Calculated properties

Crystal  Symmetry  Functional  Result
LaY3In4  Pmma  r2SCAN  density of electronic states at εF 0.49 per eV per atom
Mg3Ni2Ge2  Pbcm  r2SCAN  EFG tensor eigenvalue Vzz for Ni 1.72 ×10²¹ V/m²; quadrupole asymmetry parameter for nickel 0.76; magnitude of e²qQ/h at the Ni site 6.72 MHz; max. NQR freq. (Ni) 3.67 MHz
Y₅Al₂As  I4/mcm  r2SCAN  resistivity–mean free path product along the worst axis 39.0 ×10⁻¹⁶ Ω m²
Ba₂(TeO₂)(TeO₃)  Pm  r2SCAN  E_above_hull 83 meV atom⁻¹; atomisation energy per atom 4.55 eV atom⁻¹; ρ_calc 5.43 g/cm3; formation energy with SOC -2.009 eV atom⁻¹
LaZn11  I41/amd  r2SCAN  bare conduction-electron plasma energy Ep 3.71 eV; lowest bare plasma energy over all polarisations 3.52 eV; lowest plasmon energy 12.34 eV; localised surface plasmon Q factor (−ε1/ε2) for 633 nm light 0.21; solar absorptance at zero transmittance 32 %; daylight transmittance of a 10 nm film 10 %
ZrPdCu  I4mm  r2SCAN  bare conduction-electron plasma energy Ep 4.24 eV; lowest bare plasma energy over all polarisations 3.73 eV; lowest plasmon energy 11.43 eV; interband absorption onset energy 0.53 eV; solar absorptance at zero transmittance 53 %; daylight transmittance of a 10 nm film 26 %
Sr₂LaNbO₆  P2₁/c  r2SCAN  magnitude of e²qQ/h at the La site 27.1 MHz; max. NQR freq. (La) 5.57 MHz; EFG tensor eigenvalue Vzz for Nb 2.14 ×10²¹ V/m²; quadrupole asymmetry parameter for niobium 0.78; magnitude of e²qQ/h at the Nb site 16.5 MHz; max. NQR freq. (Nb) 2.61 MHz
LiC₄PN₄F₂  Pbcm  r2SCAN  E_above_hull 553 meV atom⁻¹; atomisation energy per atom 5.04 eV atom⁻¹; ρ_calc 1.52 g/cm3
BiCmV₂O₈  I4̄m2  r2SCAN  E_above_hull 2 meV atom⁻¹; atomisation energy per atom 5.82 eV atom⁻¹; ρ_calc 6.64 g/cm3; net magnetisation 7 μB per formula unit; formation energy with SOC -2.588 eV atom⁻¹
MgZr₅In₆  C2/m  r2SCAN  average QTAIM charge of Mg 1.46 e; average QTAIM charge of Zr 0.86 e; average QTAIM charge of In -0.96 e
TmPtSn  P-62m  r2SCAN  Sn 5p electron count per atom (filled states) 2.9; band center ε_5p − EF of occupied Sn states -3.39 eV
Rh2IrAl8  Cm  r2SCAN  reflectivity at 450 nm 46 %; reflectivity at 550 nm 47 %; reflectivity at 633 nm 47 %; reflectivity at 650 nm 48 %